DFT results

Q: What does PET-MAD-S 1.6 (machine-learned potential) give for monoclinic La<sub>4</sub>PTe<sub>3</sub> [C2/m]?
A: The volume is 32.3 Å³/atom.

Task: estimate the DFT (PBEsol) result for orthorhombic ordered Cu<sub>2</sub>Cd<sub>0.5</sub>Hg<sub>0.5</sub>SnTe<sub>4</sub> [Amm2].
Answer: volume 29.4 Å³/atom

Q: What does MS0 give for tetragonal NbO<sub>5</sub>W [P4/nmm]?
A: The volume is 14.3 Å³/atom.

Task: estimate the r2SCAN+rVV10 result for monoclinic ordered Y<sub>2</sub>Fe<sub>2</sub>In<sub>0.5</sub>Ga<sub>0.5</sub> [C2/m].
Answer: volume 19.8 Å³/atom